Relaxed structures from a DFT study of Ag at the coincidence interface of Mo(110) with β-Si3N4(0001)

They can include metastable forms and reference structures, such as a clean host or a free molecule. Learned potentials proposed many of the starting structures, and made any amorphous part.

A periodic cell (AgMo90N64Si48), relaxed in r2SCAN with the first 43 atoms held:
203
Lattice="0 7.7175 0 -13.6428 0 0 -1.589 -1.1952 25.0863" pbc="T T T"
Mo -8.42 0.877 0.298
Mo -11.044 1.123 0.42
Mo -5.679 1.087 0.377
Mo -12.134 3.573 0.398
Mo -6.43 3.648 0.365
Mo -1.152 3.65 0.389
Mo -9.145 3.692 0.401
Mo -12.894 6.326 0.419
Mo -1.97 6.362 0.403
Mo -0.095 1.065 0.539
Mo -3.803 3.901 0.468
Mo -4.747 6.328 0.488
Mo -2.956 1.171 0.599
Mo -10.226 6.048 0.669
Mo -7.429 6.262 0.733
N -11.529 1.501 22.033
N -2.222 1.028 22.066
N -6.637 1.457 22.091
Si -14.833 2.458 22.116
N -9.056 4.964 22.099
N -4.761 5.199 22.065
N -13.46 5.405 22.12
Si -10.848 -0.092 22.189
Si -8.401 1.648 22.213
Si -4.013 3.615 22.18
N -2.261 3.849 22.215
Si -1.586 5.47 22.223
Si -7.99 6.339 22.232
N -9.079 0.025 22.329
N -4.514 -0.034 23.431
Si -12.052 2.371 23.426
N -13.751 2.521 23.428
Si -2.784 0.249 23.51
Si -5.623 1.343 23.496
Si -12.49 5.491 23.542
Si -5.175 6.053 23.508
N -11.491 -0.788 23.635
N -8.998 2.539 23.582
N -4.45 2.666 23.573
N -11.335 4.028 23.596
Si -9.538 4.213 23.588
N -6.906 6.341 23.62
N -2.11 6.243 23.74
Mo -10.155 2.356 2.576
Mo -7.41 2.4 2.6
Mo -0.17 4.974 2.601
Mo -11.984 7.515 2.641
Mo -6.501 -0.107 2.718
Mo -12.904 2.391 2.696
Mo -4.703 2.438 2.672
Mo -1.973 2.445 2.655
Mo -11.081 4.908 2.681
Mo -8.313 4.923 2.743
Mo -5.595 4.966 2.721
Mo -2.884 5.011 2.675
Mo -9.25 7.547 2.681
Mo -1.072 7.536 2.67
Mo -3.81 7.555 2.678
Mo -13.805 1.115 4.885
Mo -11.072 1.1 4.893
Mo -8.356 1.11 4.88
Mo -5.607 1.121 4.886
Mo -2.881 1.117 4.905
Mo -11.992 3.664 4.888
Mo -9.254 3.663 4.884
Mo -6.514 3.675 4.907
Mo -3.778 3.692 4.905
Mo -1.066 3.698 4.902
Mo -12.892 6.25 4.885
Mo -10.172 6.249 4.895
Mo -7.434 6.255 4.914
Mo -4.707 6.255 4.911
Mo -1.972 6.263 4.904
Mo -11.991 -0.176 7.113
Mo -9.251 -0.173 7.107
Mo -6.517 -0.172 7.132
Mo -3.779 -0.168 7.132
Mo -1.068 -0.167 7.13
Mo -12.897 2.403 7.121
Mo -10.165 2.394 7.102
Mo -7.422 2.408 7.111
Mo -4.691 2.409 7.119
Mo -1.976 2.408 7.132
Mo -13.803 4.969 7.142
Mo -11.079 4.961 7.118
Mo -8.349 4.968 7.112
Mo -5.593 4.979 7.136
Mo -2.876 4.986 7.148
Mo -11.081 1.131 9.315
Mo -8.337 1.114 9.303
Mo -5.622 1.057 9.304
Mo -9.247 3.68 9.334
Mo -6.525 3.699 9.301
Mo -10.169 6.229 9.34
Mo -7.427 6.239 9.341
Mo -12.881 6.256 9.33
Mo -2.896 1.097 9.363
Mo -13.828 1.162 9.358
Mo -11.958 3.665 9.372
Mo -3.779 3.698 9.383
Mo -1.077 3.703 9.387
Mo -4.712 6.252 9.401
Mo -1.993 6.27 9.412
Mo -9.204 -0.145 11.389
Mo -4.754 2.428 11.367
Mo -1.042 -0.178 11.541
Mo -12.022 -0.146 11.461
Mo -7.415 2.376 11.468
Mo -8.329 4.867 11.531
Mo -13.594 4.97 11.489
Mo -6.476 -0.103 11.615
Mo -12.894 2.361 11.585
Mo -10.21 2.352 11.583
Mo -10.959 5.034 11.609
Mo -5.623 5.092 11.615
Mo -3.791 -0.061 11.731
Mo -2.064 2.276 11.715
Mo -2.865 4.999 11.668
N -2.357 0.669 13.129
N -11.561 1.41 13.353
N -2.335 3.628 13.367
N -6.808 1.229 13.492
Si -4.065 3.493 13.491
N -9.231 5.025 13.526
N -4.589 5.187 13.511
Si -1.344 6.094 13.462
Si -8.044 6.357 13.546
Si -10.924 -0.317 13.569
Si -8.551 1.576 13.559
Si -14.283 3.341 13.585
N -9.201 -0.039 13.666
Ag -6.862 3.831 13.821
N -13.661 4.997 13.789
N -4.576 0.005 14.747
Si -2.817 0.249 14.802
Si -5.693 1.347 14.855
Si -12.055 2.209 14.855
N -11.388 3.839 14.864
Si -9.661 4.088 14.909
Si -5.21 6.097 14.86
N -13.789 2.452 14.98
N -8.891 2.498 15.006
N -4.638 2.765 14.978
Si -12.454 5.212 15.019
N -7.007 6.225 14.972
N -2.021 6.435 15
N -11.468 6.651 15.033
N -2.328 1.085 16.284
N -11.585 1.396 16.34
Si -1.227 2.454 16.332
N -2.28 3.875 16.285
N -4.773 5.27 16.347
Si -10.864 -0.204 16.424
N -9.099 -0.013 16.392
N -6.629 1.41 16.356
Si -8.386 1.602 16.419
Si -4.042 3.663 16.365
N -9.126 4.899 16.378
Si -1.553 5.484 16.381
Si -8.043 6.287 16.408
N -13.439 5.289 16.455
N -4.568 0.01 17.742
Si -2.809 0.21 17.747
Si -5.615 1.427 17.784
Si -12.113 2.265 17.764
N -13.884 2.406 17.78
N -8.863 2.47 17.847
N -4.554 2.837 17.809
N -11.391 3.875 17.802
Si -9.628 4.062 17.823
Si -5.283 6.115 17.789
N -7.049 6.274 17.839
N -2.053 6.333 17.82
Si -12.437 5.295 17.866
N -11.369 6.701 17.873
N -2.289 1.031 19.202
N -11.603 1.438 19.212
N -6.6 1.46 19.233
Si -1.229 2.444 19.22
N -2.273 3.866 19.238
N -4.797 5.26 19.227
Si -10.843 -0.153 19.294
N -9.083 0.022 19.316
Si -8.363 1.631 19.294
Si -4.032 3.669 19.257
N -9.101 4.907 19.255
N -13.435 5.344 19.29
Si -1.565 5.48 19.279
Si -8.038 6.315 19.296
Si -12.102 2.32 20.626
N -13.867 2.448 20.641
N -11.359 -0.965 20.747
N -4.562 0.002 20.676
Si -2.8 0.191 20.65
Si -5.607 1.426 20.668
N -8.863 2.482 20.727
N -4.522 2.811 20.692
N -11.383 3.931 20.714
Si -9.606 4.087 20.708
Si -12.429 5.351 20.712
Si -5.279 6.104 20.672
N -7.038 6.31 20.729
N -2.076 6.305 20.731

A periodic cell (AgMo89N64Si48), relaxed in r2SCAN with the first 43 atoms held:
202
Lattice="0 7.7175 0 -13.6428 0 0 -1.589 -1.1952 25.0863" pbc="T T T"
Mo -8.42 0.877 0.298
Mo -11.044 1.123 0.42
Mo -5.679 1.087 0.377
Mo -12.134 3.573 0.398
Mo -6.43 3.648 0.365
Mo -1.152 3.65 0.389
Mo -9.145 3.692 0.401
Mo -12.894 6.326 0.419
Mo -1.97 6.362 0.403
Mo -0.095 1.065 0.539
Mo -3.803 3.901 0.468
Mo -4.747 6.328 0.488
Mo -2.956 1.171 0.599
Mo -10.226 6.048 0.669
Mo -7.429 6.262 0.733
N -11.529 1.501 22.033
N -2.222 1.028 22.066
N -6.637 1.457 22.091
Si -14.833 2.458 22.116
N -9.056 4.964 22.099
N -4.761 5.199 22.065
N -13.46 5.405 22.12
Si -10.848 -0.092 22.189
Si -8.401 1.648 22.213
Si -4.013 3.615 22.18
N -2.261 3.849 22.215
Si -1.586 5.47 22.223
Si -7.99 6.339 22.232
N -9.079 0.025 22.329
N -4.514 -0.034 23.431
Si -12.052 2.371 23.426
N -13.751 2.521 23.428
Si -2.784 0.249 23.51
Si -5.623 1.343 23.496
Si -12.49 5.491 23.542
Si -5.175 6.053 23.508
N -11.491 -0.788 23.635
N -8.998 2.539 23.582
N -4.45 2.666 23.573
N -11.335 4.028 23.596
Si -9.538 4.213 23.588
N -6.906 6.341 23.62
N -2.11 6.243 23.74
Mo -10.154 2.347 2.576
Mo -7.41 2.389 2.601
Mo -0.17 4.964 2.603
Mo -11.983 7.506 2.644
Mo -6.5 -0.117 2.72
Mo -12.902 2.381 2.696
Mo -4.704 2.43 2.673
Mo -1.973 2.435 2.66
Mo -11.08 4.901 2.681
Mo -8.312 4.914 2.742
Mo -5.595 4.958 2.723
Mo -2.884 5.001 2.675
Mo -9.249 7.537 2.685
Mo -3.808 7.546 2.68
Mo -1.071 7.528 2.671
Mo -13.804 1.094 4.887
Mo -11.07 1.081 4.899
Mo -8.354 1.095 4.884
Mo -5.605 1.106 4.89
Mo -2.88 1.1 4.909
Mo -11.991 3.643 4.893
Mo -9.247 3.646 4.881
Mo -6.515 3.66 4.909
Mo -3.78 3.676 4.912
Mo -1.069 3.675 4.9
Mo -12.89 6.231 4.886
Mo -10.167 6.229 4.894
Mo -7.431 6.241 4.918
Mo -4.706 6.239 4.914
Mo -1.971 6.243 4.907
Mo -11.984 -0.212 7.113
Mo -9.245 -0.204 7.117
Mo -6.519 -0.192 7.139
Mo -3.782 -0.193 7.139
Mo -1.067 -0.185 7.131
Mo -12.892 2.371 7.128
Mo -10.161 2.364 7.1
Mo -7.419 2.38 7.112
Mo -4.688 2.387 7.12
Mo -1.965 2.376 7.146
Mo -13.808 4.937 7.13
Mo -11.072 4.925 7.109
Mo -8.357 4.946 7.123
Mo -5.594 4.957 7.143
Mo -2.878 4.965 7.149
Mo -5.624 1.029 9.317
Mo -11.037 1.117 9.323
Mo -8.33 1.099 9.326
Mo -9.235 3.656 9.319
Mo -6.525 3.673 9.292
Mo -12.911 6.175 9.262
Mo -13.779 1.098 9.404
Mo -2.898 1.067 9.364
Mo -11.955 3.623 9.362
Mo -3.779 3.672 9.386
Mo -1.075 3.66 9.391
Mo -10.178 6.195 9.361
Mo -7.421 6.212 9.359
Mo -4.729 6.225 9.42
Mo -2.002 6.235 9.413
Mo -9.167 -0.188 11.391
Mo -4.747 2.402 11.37
Ag -12.062 -0.338 11.483
Mo -1.152 -0.182 11.515
Mo -7.401 2.396 11.491
Mo -13.584 4.925 11.489
Mo -6.488 -0.1 11.643
Mo -10.225 2.337 11.587
Mo -12.914 2.389 11.612
Mo -8.302 4.804 11.559
Mo -10.882 4.894 11.613
Mo -5.654 5.014 11.644
Mo -3.817 -0.092 11.747
Mo -2.058 2.272 11.732
Mo -2.879 4.975 11.652
N -2.38 0.676 13.133
N -11.484 1.584 13.436
N -2.361 3.643 13.368
Si -10.959 -0.106 13.536
N -6.795 1.322 13.454
Si -4.109 3.514 13.501
N -9.157 4.996 13.506
N -4.673 5.182 13.502
Si -1.363 6.109 13.453
N -9.201 -0.005 13.647
Si -8.526 1.62 13.585
Si -14.3 3.37 13.607
Si -8.054 6.358 13.571
N -13.664 5.029 13.777
N -4.609 0.016 14.719
Si -2.85 0.259 14.806
Si -5.708 1.401 14.837
Si -12.02 2.328 14.908
N -11.362 3.95 14.885
Si -9.613 4.114 14.91
Si -5.268 6.099 14.855
N -13.771 2.51 15.003
N -8.909 2.516 15.014
N -4.619 2.77 14.977
Si -12.448 5.298 15.001
N -7.03 6.28 14.977
N -2.046 6.442 14.99
N -11.501 6.765 14.966
N -2.326 1.095 16.28
N -6.635 1.438 16.347
Si -1.23 2.474 16.339
N -2.283 3.894 16.289
N -4.79 5.284 16.338
Si -10.872 -0.149 16.401
N -9.108 0.021 16.389
N -11.575 1.459 16.362
Si -8.39 1.635 16.416
Si -4.051 3.679 16.356
N -9.119 4.933 16.383
N -13.439 5.344 16.439
Si -1.56 5.504 16.376
Si -8.047 6.324 16.409
N -4.57 0.025 17.735
Si -2.813 0.224 17.745
Si -5.62 1.443 17.772
Si -12.116 2.298 17.784
N -13.889 2.427 17.789
N -4.554 2.85 17.804
N -11.397 3.908 17.813
Si -9.63 4.09 17.821
Si -5.288 6.13 17.782
N -7.052 6.303 17.842
N -2.06 6.346 17.819
N -11.375 6.736 17.848
N -8.865 2.497 17.85
Si -12.44 5.329 17.854
N -2.291 1.04 19.204
N -11.605 1.455 19.219
N -6.601 1.472 19.228
Si -1.234 2.456 19.225
N -2.277 3.877 19.242
N -4.801 5.271 19.222
Si -10.844 -0.136 19.283
N -9.085 0.038 19.315
Si -8.365 1.648 19.289
Si -4.037 3.679 19.252
N -9.105 4.926 19.259
N -13.437 5.363 19.283
Si -1.568 5.491 19.276
Si -8.039 6.332 19.296
Si -2.802 0.195 20.648
Si -12.104 2.329 20.632
N -13.869 2.455 20.644
N -11.36 -0.956 20.739
N -4.564 0.007 20.676
Si -5.609 1.432 20.662
N -8.863 2.49 20.73
N -4.524 2.817 20.69
N -11.385 3.939 20.72
Si -9.608 4.094 20.705
Si -12.43 5.36 20.706
Si -5.281 6.109 20.67
N -7.039 6.317 20.731
N -2.077 6.31 20.733

A periodic cell (AgMo89N64Si48), relaxed in r2SCAN with the first 43 atoms held:
202
Lattice="0 7.7175 0 -13.6428 0 0 -1.589 -1.1952 25.0863" pbc="T T T"
Mo -8.42 0.877 0.298
Mo -11.044 1.123 0.42
Mo -5.679 1.087 0.377
Mo -12.134 3.573 0.398
Mo -6.43 3.648 0.365
Mo -1.152 3.65 0.389
Mo -9.145 3.692 0.401
Mo -12.894 6.326 0.419
Mo -1.97 6.362 0.403
Mo -0.095 1.065 0.539
Mo -3.803 3.901 0.468
Mo -4.747 6.328 0.488
Mo -2.956 1.171 0.599
Mo -10.226 6.048 0.669
Mo -7.429 6.262 0.733
N -11.529 1.501 22.033
N -2.222 1.028 22.066
N -6.637 1.457 22.091
Si -14.833 2.458 22.116
N -9.056 4.964 22.099
N -4.761 5.199 22.065
N -13.46 5.405 22.12
Si -10.848 -0.092 22.189
Si -8.401 1.648 22.213
Si -4.013 3.615 22.18
N -2.261 3.849 22.215
Si -1.586 5.47 22.223
Si -7.99 6.339 22.232
N -9.079 0.025 22.329
N -4.514 -0.034 23.431
Si -12.052 2.371 23.426
N -13.751 2.521 23.428
Si -2.784 0.249 23.51
Si -5.623 1.343 23.496
Si -12.49 5.491 23.542
Si -5.175 6.053 23.508
N -11.491 -0.788 23.635
N -8.998 2.539 23.582
N -4.45 2.666 23.573
N -11.335 4.028 23.596
Si -9.538 4.213 23.588
N -6.906 6.341 23.62
N -2.11 6.243 23.74
Mo -10.147 2.361 2.571
Mo -7.404 2.408 2.596
Mo -1.963 2.45 2.648
Mo -13.803 4.981 2.594
Mo -11.974 7.52 2.636
Mo -6.495 -0.097 2.708
Mo -12.893 2.397 2.689
Mo -4.697 2.446 2.667
Mo -11.069 4.912 2.679
Mo -8.306 4.929 2.739
Mo -5.589 4.976 2.718
Mo -2.874 5.017 2.666
Mo -1.063 7.543 2.662
Mo -9.242 7.554 2.672
Mo -3.804 7.562 2.674
Mo -13.785 1.125 4.871
Mo -11.05 1.113 4.884
Mo -8.341 1.122 4.874
Mo -5.596 1.132 4.879
Mo -2.864 1.13 4.887
Mo -11.97 3.676 4.878
Mo -9.235 3.676 4.881
Mo -6.504 3.688 4.899
Mo -3.766 3.704 4.888
Mo -1.05 3.709 4.886
Mo -12.869 6.261 4.869
Mo -10.155 6.263 4.89
Mo -7.421 6.271 4.908
Mo -4.698 6.268 4.893
Mo -1.956 6.275 4.886
Mo -11.965 -0.154 7.105
Mo -9.222 -0.154 7.106
Mo -6.503 -0.152 7.122
Mo -3.761 -0.156 7.108
Mo -1.034 -0.146 7.101
Mo -12.862 2.425 7.094
Mo -10.136 2.413 7.096
Mo -7.405 2.43 7.106
Mo -4.676 2.424 7.093
Mo -1.949 2.43 7.103
Mo -13.767 4.993 7.106
Mo -11.043 4.981 7.103
Mo -8.329 4.993 7.108
Mo -5.574 4.994 7.118
Mo -2.864 5.008 7.111
Mo -8.299 1.147 9.313
Mo -5.606 1.087 9.29
Mo -2.898 1.082 9.29
Mo -13.795 1.184 9.349
Mo -11.046 1.158 9.302
Mo -9.223 3.701 9.335
Mo -6.505 3.719 9.28
Mo -3.76 3.709 9.341
Mo -1 3.766 9.294
Mo -12.827 6.282 9.3
Mo -11.928 3.708 9.365
Mo -10.131 6.261 9.35
Mo -7.389 6.258 9.351
Mo -4.712 6.286 9.385
Mo -1.933 6.301 9.351
Mo -12.018 -0.069 11.449
Mo -9.162 -0.103 11.396
Mo -4.725 2.406 11.353
Mo -2.875 5.014 11.422
Mo -0.986 -0.239 11.492
Ag -1.909 2.342 11.509
Mo -7.36 2.438 11.498
Mo -8.274 4.868 11.539
Mo -13.605 5.056 11.524
Mo -6.443 -0.064 11.623
Mo -3.72 -0.049 11.622
Mo -10.129 2.397 11.566
Mo -12.762 2.461 11.552
Mo -10.916 5.105 11.622
Mo -5.62 5.038 11.659
N -2.285 -0.088 13.232
N -11.583 1.444 13.34
N -6.79 1.345 13.454
Si -14.349 3.423 13.516
Si -4.096 3.588 13.493
N -2.382 4.111 13.459
N -9.234 5.016 13.495
Si -10.923 -0.262 13.571
Si -8.528 1.63 13.583
N -4.883 5.152 13.553
Si -1.746 5.862 13.62
Si -8.083 6.348 13.579
N -9.194 0 13.656
N -13.752 5.146 13.764
N -4.658 -0.021 14.787
Si -5.699 1.397 14.839
Si -12.113 2.261 14.829
N -11.445 3.894 14.829
Si -2.898 0.066 14.9
N -13.87 2.505 14.922
Si -9.685 4.103 14.896
Si -5.358 6.076 14.909
N -8.945 2.515 15.01
N -4.576 2.749 14.952
Si -12.525 5.275 15.001
N -7.1 6.28 15.003
N -11.502 6.696 15.017
N -2.236 6.242 15.211
N -2.324 0.999 16.289
N -11.646 1.431 16.314
N -6.65 1.445 16.343
Si -1.269 2.401 16.323
Si -10.908 -0.165 16.418
N -9.148 0.024 16.406
Si -8.41 1.634 16.413
Si -4.084 3.637 16.37
N -2.318 3.796 16.374
N -9.181 4.921 16.377
N -4.863 5.226 16.366
Si -8.107 6.315 16.424
N -13.476 5.295 16.469
Si -1.603 5.388 16.511
N -4.593 -0.015 17.754
Si -2.83 0.17 17.773
Si -5.64 1.41 17.777
Si -12.143 2.277 17.759
N -13.91 2.386 17.769
N -4.574 2.81 17.82
N -11.418 3.884 17.808
Si -9.656 4.074 17.823
Si -5.326 6.093 17.798
N -7.09 6.29 17.845
N -8.882 2.488 17.853
Si -12.458 5.304 17.867
N -2.087 6.293 17.907
N -11.405 6.722 17.865
N -2.302 1.018 19.21
N -11.615 1.447 19.204
N -6.619 1.45 19.234
Si -1.244 2.43 19.22
N -4.827 5.24 19.233
Si -10.862 -0.145 19.289
N -9.104 0.03 19.323
Si -8.379 1.637 19.291
Si -4.049 3.653 19.259
N -2.287 3.849 19.275
N -9.126 4.917 19.259
N -13.445 5.336 19.305
Si -1.576 5.459 19.334
Si -8.062 6.324 19.302
Si -12.107 2.321 20.624
N -13.872 2.441 20.639
N -11.367 -0.961 20.747
N -4.572 -0.005 20.68
Si -2.812 0.188 20.658
Si -5.617 1.42 20.663
N -8.867 2.486 20.732
N -4.531 2.802 20.7
N -11.387 3.93 20.724
Si -9.612 4.088 20.708
Si -12.428 5.35 20.713
Si -5.291 6.097 20.672
N -7.049 6.312 20.731
N -2.088 6.304 20.762

A slab (AgMo90N64Si48), relaxed in r2SCAN with the first 43 atoms held:
203
Lattice="0 7.7175 0 -13.6428 0 0 0 0 36.51" pbc="T T F"
N -2.222 1.028 15.489
N -11.529 1.501 15.456
N -6.637 1.457 15.515
Si -1.19 2.458 15.539
N -9.056 4.964 15.523
N -4.761 5.199 15.489
N -13.46 5.405 15.544
Si -8.401 1.648 15.637
Si -4.013 3.615 15.604
N -2.261 3.849 15.639
Si -1.586 5.47 15.646
Si -10.848 7.625 15.613
Si -7.99 6.339 15.655
N -9.079 0.025 15.752
Si -12.052 2.371 16.849
Si -2.784 0.249 16.934
Si -5.623 1.343 16.92
N -0.108 2.521 16.851
Si -5.175 6.053 16.932
N -4.514 7.683 16.855
N -8.998 2.539 17.006
N -4.45 2.666 16.996
N -11.335 4.028 17.02
Si -9.538 4.213 17.011
Si -12.49 5.491 16.966
N -6.906 6.341 17.044
N -11.491 6.929 17.059
N -2.11 6.243 17.164
Mo -10.009 7.399 18.808
Mo -0.08 2.378 18.908
Mo -10.734 2.497 18.911
Mo -8.019 2.453 18.875
Mo -2.741 2.455 18.899
Mo -0.84 5.131 18.929
Mo -3.559 5.167 18.913
Mo -12.633 7.645 18.93
Mo -7.268 7.608 18.887
Mo -5.392 2.706 18.978
Mo -6.336 5.132 18.998
Mo -1.684 7.586 19.049
Mo -4.545 7.692 19.109
Mo -11.815 4.852 19.179
Mo -9.018 5.067 19.243
Ag -0.067 0.632 6.372
N -9.19 0.058 6.719
N -2.463 4.277 6.667
N -2.08 7.645 6.677
N -5.066 5.347 6.822
N -11.703 1.411 6.875
N -6.732 1.512 6.897
N -9.185 4.957 6.922
Si -11.011 7.603 6.867
Si -4.112 4.083 7.054
Si -1.748 6.018 7.067
Si -8.318 1.483 7.152
Si -8.367 6.317 7.154
N -0.224 5.141 7.298
Si -1.189 3.763 7.702
N -4.654 0.077 8.228
Si -5.681 1.497 8.198
N -4.488 2.864 8.225
Si -5.417 6.185 8.22
Si -2.901 0.078 8.258
Si -12.102 2.296 8.252
N -11.459 3.92 8.268
Si -9.686 4.109 8.273
N -9.016 2.461 8.373
N -0.256 2.506 8.363
Si -12.498 5.317 8.393
N -7.165 6.419 8.378
N -11.452 6.714 8.36
N -2.368 6.219 8.671
N -2.171 3.808 9.528
N -2.309 0.975 9.716
Si -4.094 3.705 9.715
N -4.913 5.261 9.728
N -9.149 0.044 9.776
N -11.671 1.451 9.753
N -6.621 1.549 9.751
Si -8.399 1.66 9.822
Si -1.214 2.293 9.804
N -9.155 4.902 9.795
Si -8.12 6.326 9.844
Si -10.919 7.579 9.789
N -13.437 5.383 9.897
Si -1.548 5.486 9.924
N -4.597 0.003 11.176
Si -2.845 0.166 11.196
Si -5.621 1.446 11.171
Si -12.114 2.291 11.199
N -0.25 2.378 11.225
N -4.499 2.84 11.169
N -11.412 3.903 11.24
Si -9.648 4.086 11.24
Si -5.333 6.112 11.189
N -8.889 2.493 11.262
Si -12.428 5.337 11.294
N -7.092 6.314 11.252
N -2.09 6.289 11.338
N -11.375 6.745 11.265
N -2.3 1.013 12.63
N -11.6 1.457 12.637
N -6.595 1.493 12.635
N -2.27 3.853 12.636
N -4.83 5.249 12.629
N -9.086 0.042 12.728
Si -8.364 1.652 12.703
Si -1.241 2.422 12.66
Si -4.038 3.673 12.653
N -9.116 4.922 12.679
N -13.429 5.354 12.725
Si -8.055 6.33 12.72
Si -10.843 7.585 12.701
Si -1.553 5.463 12.758
Si -2.813 0.186 14.086
Si -5.611 1.43 14.082
Si -12.099 2.327 14.055
N -0.227 2.446 14.065
N -8.859 2.489 14.147
N -4.517 2.813 14.097
N -11.382 3.935 14.147
Si -9.605 4.091 14.131
Si -12.419 5.358 14.142
Si -5.289 6.097 14.09
N -7.045 6.315 14.146
N -4.571 7.715 14.098
N -2.088 6.298 14.179
N -11.355 6.762 14.158
Mo -11.741 1.158 21.086
Mo -9.004 1.203 21.109
Mo -1.758 3.776 21.105
Mo -13.568 6.318 21.148
Mo -6.293 1.241 21.183
Mo -3.562 1.245 21.162
Mo -0.847 1.193 21.207
Mo -12.668 3.71 21.193
Mo -7.189 3.77 21.232
Mo -4.474 3.814 21.184
Mo -10.84 6.347 21.19
Mo -2.661 6.339 21.179
Mo -8.093 6.414 21.231
Mo -5.404 6.361 21.187
Mo -9.902 3.726 21.253
Mo -13.572 2.465 23.394
Mo -10.839 2.469 23.404
Mo -8.105 2.48 23.422
Mo -5.372 2.493 23.407
Mo -2.655 2.499 23.402
Mo -11.758 5.055 23.41
Mo -9.028 5.064 23.43
Mo -6.298 5.059 23.419
Mo -3.564 5.067 23.401
Mo -0.834 5.051 23.394
Mo -12.654 7.619 23.406
Mo -9.942 7.637 23.399
Mo -7.204 7.643 23.4
Mo -4.472 7.64 23.413
Mo -1.747 7.632 23.392
Mo -11.753 1.196 25.629
Mo -9.022 1.2 25.642
Mo -6.292 1.206 25.641
Mo -3.561 1.204 25.629
Mo -0.835 1.201 25.624
Mo -12.66 3.77 25.632
Mo -9.933 3.77 25.634
Mo -7.201 3.775 25.643
Mo -4.472 3.778 25.641
Mo -1.743 3.772 25.627
Mo -13.572 6.344 25.63
Mo -10.842 6.346 25.643
Mo -2.652 6.346 25.633
Mo -8.114 6.35 25.645
Mo -5.382 6.354 25.639
Mo -13.57 2.486 27.871
Mo -10.843 2.489 27.879
Mo -8.115 2.488 27.879
Mo -5.38 2.486 27.878
Mo -2.652 2.486 27.873
Mo -11.753 5.058 27.873
Mo -9.022 5.063 27.882
Mo -6.292 5.059 27.88
Mo -3.563 5.059 27.875
Mo -0.835 5.059 27.875
Mo -12.662 7.633 27.875
Mo -9.936 7.632 27.878
Mo -7.203 7.635 27.881
Mo -4.474 7.631 27.877
Mo -1.747 7.631 27.874
Mo -11.755 1.202 30.003
Mo -9.024 1.203 30.005
Mo -6.292 1.2 30.003
Mo -3.56 1.202 30.005
Mo -0.836 1.203 30.003
Mo -12.659 3.775 30.005
Mo -9.936 3.773 30.005
Mo -7.201 3.775 30.004
Mo -4.469 3.774 30.003
Mo -1.741 3.775 29.999
Mo -13.571 6.345 30.002
Mo -10.843 6.349 30.007
Mo -8.116 6.345 30.005
Mo -5.382 6.347 30.004
Mo -2.654 6.348 30.001
